Computed values

PBEsol gives monoclinic ordered SnS1.5Te0.5 (No. 5) an electron effective mass m* of 0.24 m_e.

LDA gives tetragonal ThNBr (No. 129) an electron effective mass m* of 0.79 m_e.

r²SCAN gives monoclinic AlGaB4N6 (No. 6) (1 + 1 superlattice) an electron effective mass m* of 0.42 m_e.

PBE predicts that cubic ordered SrTe0.25Se0.75 (No. 221) has an electron effective mass m* of 0.39 m_e.